Calculated properties

Neutral V_Zn in SrZn2Al6 (space group P4/mmm) (cell size N_atoms = 36) was studied in rev-vdW-DF2, where its density of states N(E) averaged over approximately EF ± 0.4 eV equals 0.418 states/eV per atom.
Within r2SCAN+D3(BJ), neutral V_In (site 2 of 6) in In3GaSe2S2 (space group P3m1) (48-atom host supercell, chemical potentials taken from the elemental phases) is found to have a formation energy E_f of 2.57 eV.
Within LDA, KRbReBr6 (space group F-43m) (remark: not the ground state) is found to have an ω_max(Γ) of the simulation cell of 224.7 1/cm and a highest spin magnetic moment among all atomic sites of 2.046 μB.
Li_Fe (4-fold site) in Fe3O4 (space group I4_1/amd) (1 out of 12) was studied in mBEEF, where its density of states N(E) averaged over approximately EF ± 0.4 eV equals 0.432 states/eV per atom, its spin polarization near the Fermi level equals -99.70 %, its total magnetic moment per cell equals 53 μB and its highest spin magnetic moment among all atomic sites equals 4.120 μB.
Within PBEsol+DMFT, Co_Sb (5-fold site) in stibnite Sb2S3 (space group Pnma) (1 out of 16) is found to have a largest persistent d-electron local moment in the paramagnet of 0.067 μB and a maximum instantaneous local moment of a d shell of 1.262 μB.
Within r²SCAN, neutral Te_Sn (site 1 of 2) in PbSn3Te4 (space group Cmmm) (32-atom host supercell, chemical potentials taken from the elemental phases) is found to have a formation energy E_f of 1.69 eV.
Within HISS, FePdNi6 (space group P-6m2) (remark: doubtful: the cells may be in different spin or electronic states, so their differences needn't come from the stated change) is found to have a density of states N(E) averaged over approximately EF ± 0.4 eV of 0.232 states/eV per atom and a spin polarization near the Fermi level of -26.01 %.
Within PBEsol, a neutral Cd vacancy (site 5 of 5) in Cd5ZnS5Te (space group P3m1) (36-atom cell) is found to have a calculated energy separation between the highest filled and lowest empty states of 0.000 eV.
Within r2SCAN+D3(BJ), Te_S in SnPt2SSe5 (space group P3m1) (1 out of 4) is found to have an energy of substitution of 0.03 eV.
AuHg2InS4 (space group Pmn2_1) was studied in r2SCAN+D3(BJ)+SOC (remark: doubtful: it includes the strain energy of another functional's geometry), where its heat of formation equals -0.37 eV atom⁻¹.
W4Rh5Zn (space group P4/mmm) was studied in LDA (remark: doubtful: it includes the strain energy of another functional's geometry), where its heat of formation equals -0.26 eV atom⁻¹.
Y_Mg in wurtzite-derived Mg2PN3 (1 out of 16) was studied in PBEsol (remark: doubtful: the moment doesn't fit the electron count, so bands are partly filled on this k-mesh), where its total magnetic moment per cell equals 0.889 μB and its highest spin magnetic moment among all atomic sites equals 0.177 μB.
TaZn3 (space group P6_3/mmc) was studied in HSE06, where its calculated electronic band gap equals 0.00 eV.
Ca3MnGa3Ge2 (space group P-62m) was studied in HSE06, where its calculated electronic band gap equals 0.00 eV.
Neutral Co_Mo (14-fold site) in Mo4Co3 (space group Cmmm) (supercell of 28 atoms, under cobalt-rich conditions) was studied in HSE06 (remark: doubtful: it includes the strain energy of another functional's geometry), where its formation energy E_f equals -6.04 eV.
CsRb3Li2Sb2 (space group Pm) was studied in PBEsol, where its heat of formation equals -0.46 eV atom⁻¹.
Within r²SCAN, a neutral Hf interstitial in La4HfZrO10 (space group Amm2) (48-atom cell, from the pure elements) is found to have a formation energy E_f of 2.01 eV.
NbCoNiAl (space group F-43m) was studied in r²SCAN, where its a equals 5.962 Å, its mass density equals 7.442 g/cm3, its average nearest-neighbor distance equals 2.582 Å and its minimum interatomic distance equals 2.582 Å.
Within LDA, TaW3S2Se6 (space group Pmm2) is found to have a density of states N(E) averaged over approximately EF ± 0.4 eV of 0.319 states/eV per atom.
Within HSE06, neutral S_Se (site 4 of 4) in Ge6SSe4Te (space group P3m1) (cell size N_atoms = 36) is found to have a calculated largest eigenvalue gap in the neighborhood of the Fermi level of 0.485 eV and a calculated energy separation between the highest filled and lowest empty states of 0.485 eV.
W2Rh3Co3 (space group P-6m2) was studied in HSE06, where its density of states N(E) averaged over approximately EF ± 0.4 eV equals 0.348 states/eV per atom, its spin polarization near the Fermi level equals 2.14 % and its highest spin magnetic moment among all atomic sites equals 1.837 μB.
Within BEEF-vdW, Fe3Ru5Co2Ni4 (space group Amm2) is found to have a magnetization M of 0.74 Bohr magnetons per atom.
Within PBEsol, neutral V_Se (site 1 of 3) in a sheet of WMoSSe3 (cell size N_atoms = 36) (remark: doubtful) is found to have an electron affinity χ of 4.50 eV.
Zr4AuAs (space group P4/mcc) was studied in PBEsol, where its density of states N(E) averaged over approximately EF ± 0.4 eV equals 0.797 states/eV per atom, its shear modulus (VRH average) equals 60.32 GPa, its modulus of elasticity (Hill average) equals 156.9 GPa, its stiffness matrix element C11 equals 204.1 GPa, its stiffness matrix element C12 equals 98.40 GPa and its stiffness matrix element C13 equals 98.96 GPa.
A (11-20) slab of CaPtAl2 (space group R3m) (10.8 Å slab) was studied in PBEsol, where its electron work function equals 3.95 eV.
Within HISS+SOC, a (110) slab of Fr2NiCl6 (space group Fm-3m) (10.9 Å slab) is found to have an ionisation energy of 8.07 eV.
A (10-10) slab of β-Ca3N2 (3.5 Å slab) was studied in r²SCAN, where its electron affinity χ equals 1.74 eV.
Within HSE06, neutral Sn_Rh in BaRhIrSn2 (space group P4/nmm) (30-atom host supercell, chemical potentials taken from the elemental phases) (remark: doubtful: it includes the strain energy of another functional's geometry) is found to have a formation energy E_f of 1.38 eV.
A (0001) slab of Rh2Pt (space group P-3m1) (13.2 Å slab) was studied in PBEsol, where its surface energy per unit area equals 2.65 J/m².
CaZrFe4Si4 (space group P4/mmm) was studied in HSE06, where its density of states N(E) averaged over approximately EF ± 0.4 eV equals 0.284 states/eV per atom and its spin polarization near the Fermi level equals -30.11 %.
Within r2SCAN+rVV10, montroydite (HgO) is found to have an absorption edge at α = 10 μm⁻¹ of 2.806 eV, an optical reflectivity at a wavelength of 589 nm of 21.77 %, a real refractive index (589 nm) of 2.725, a k at 589 nm of 0.240, a real refractive index (193 nm) of 1.835 and a k at 193 nm of 1.052. In the lab, it shows a refractive index of 2.6 (at 589 nm, higher of two listed values).
Ni substituting for Rh in Li3RhH4 (space group Cmcm) (1 in 8) was studied in r2SCAN+rVV10, where its energy of substitution equals 1.19 eV.